Mg2Zn3Se5 [I-4m2] / PBEsol / bulk modulus 57 GPa
Ce2Ru2Zn [Immm] / HSE06 / volume 19.4 Å³ per atom
Au3Ag [Pmm2], at 4.5 GPa / PET-OMat-S (machine-learned potential) / volume 17.3 Å³ per atom
NaAlAsH [P63mc] / PET-MAD-S 1.6 (machine-learned potential) / lowest optical phonon at the zone centre (negative if imaginary) 59.81 cm⁻¹